Within ωB97M-V//PBE0-D3(BJ), the gas-phase reaction Mo(thd)3 + H2 → MoH(thd)2 + Hthd (thd: 2,2,6,6-tetramethyl-3,5-heptanedionato) (remark: not checked against measurements; the saddle lies below the separated products; oxidative addition wasn't searched) is found to have a one-step enthalpic barrier at 298 K, measured from the isolated reactants of 138.8 kJ mol⁻¹, a ΔG^‡ at 298 K, 1 bar for one step, referenced to isolated reactants of 173 kJ mol⁻¹, a ΔG^‡ at 500 K, 1 bar for one step, referenced to isolated reactants of 198 kJ mol⁻¹ and a ΔG^‡ at 700 K, 1 bar for one step, referenced to isolated reactants of 224 kJ mol⁻¹.
An In atom (bonded to 5 O; 2.97 Å from the defect) at an O vacancy (charge +2; the missing O was bonded to 2 In and 1 Ga; nearest metals Ga at 2.0 Å, Ga at 2.4 Å, In at 2.4 Å, In at 3.0 Å and Ga at 3.0 Å) in amorphous phase of In-Ga-Zn-O with 1:3:2 cation stoichiometry was studied in r2SCAN (remark: such values missed their lab check, which had only other elements; a learned potential made the glass; includes a lasting rearrangement of the glass), where its ¹¹⁵In C_Q equals -187 MHz and its EFG asymmetry parameter η equals 0.57.
Within r2SCAN+rVV10, initially bare α-Al2O3(0001), after adsorbing 7.3 HF per nm² (1.37 nm² cell) (remark: a rebuilt layer, which a real surface needn't reach) is found to have a mean Bader charge before modification of surface Al bonded to 1 F of the added atoms of 2.58 e, a mean Bader charge of surface Al bonded to 1 added F, after modification of 2.60 e, an initial mean bond distance to back-bonded O neighbors, intact bonds, for surface Al that takes up 1 added F of 1.835 Å and a final mean length of surviving Al–O back bonds at surface Al coordinated by 1 added F of 1.846 Å.
Ga on Si's site next to S on O's site in alpha-quartz SiO2 (P3221) (charge -1, atom: Ga with 3 O at 1.80 to 1.82 Å and 1 S at 2.20 Å, part of the defect) was studied in HSE06 ΔSCF on r2SCAN geometries (remark: such values missed their lab check, which had only other elements), where its ΔE_B(Ga 2p) relative to Ga_Si (q = -1) equals 0.00 eV.